Computed values

Crystal & System & Theory & r2SCAN BTE lattice thermal conductivity at 600 K, averaged over x, y and z [W/m-K] & Lattice thermal conductivity along the least conductive direction at 600 K (BTE, r2SCAN) [W/m-K] & Ratio of maximum to minimum directional lattice thermal conductivity at 600 K from the Boltzmann transport equation with the r2SCAN functional & Mean relative phonon linewidth at 600 K (BTE, r2SCAN) [%] \\
\hline
defect chalcopyrite zinc gallium telluride & temperature: 600 & Boltzmann equation in r2SCAN+rVV10 & 2.64 & 2.55 & 1.10 & 2.22 \\